Simulation summary

stillwellite-type BO₅PPb, (101̄0) plane strained biaxially by +2.4%
functional: GGA-PBEsol
calculated band gap: 4.23 eV

Lu₃Pb₇ (Cmmm)
functional: HSE
remark: doubtful
density of states within about 0.2 eV of the Fermi level: 0.404 states/eV per atom

Ge₄N₂PbZn (P6̄m2)
functional: HSE
remark: doubtful: it includes the strain energy of another functional's geometry
energy of formation: 0.47 eV/atom

C₄Fe₄U (I4/m)
functional: GGA-PBEsol
remark: doubtful
density of states within about 0.2 eV of the Fermi level: 0.979 states/eV per atom

Ta2SnS4Se2 (P3m1)
functional: r2SCAN+rVV10
remark: doubtful: it includes the strain energy of another functional's geometry
energy of formation: -0.80 eV/atom

Ga₂Li₃Ni₃ (Pmmm)
functional: r²SCAN
bulk modulus: 94 GPa

ZrSnSe2S2 (P-4), +2.4% biaxial strain in the (110) plane
functional: GGA-PBEsol
mean electron mass: 0.64 m_e

C₆H₈O₄ (P1), P = 4 GPa
functional: HSE06+D3(BJ)
calculated smallest direct gap: 4.862 eV